| Crystal | Symmetry | Case | Method | Result |
|---|---|---|---|---|
| baddeleyite-type NbNO | P2₁/c, no. 14 | +1% (010) biaxial strain | r2SCAN | strain-induced change in total energy 3.037 meV/atom; average of the two in-plane principal stresses (tension taken as positive) 4.517 GPa |
| Cd4Zn3S5Te2 | R3m | -1% biaxial strain in the (0001) plane | r2SCAN+rVV10 | strain-induced change in total energy 1.513 meV/atom; average of the two in-plane principal stresses (tension taken as positive) -0.985 GPa |
| MgBe₂SeS₂ | Cc, no. 9 | uniaxial strain ε = -2.4% along [001] | r2SCAN | strain-induced change in total energy 3.368 meV/atom; uniaxial stress σ (positive in tension) -2.493 GPa |
| fluorite-type cobalt disilicide | - | +3% biaxial strain parallel to (110), zero out-of-plane strain | GFN1-xTB (tight binding) | strain-induced change in total energy 26.21 meV/atom; average of the two in-plane principal stresses (tension taken as positive) 9.224 GPa |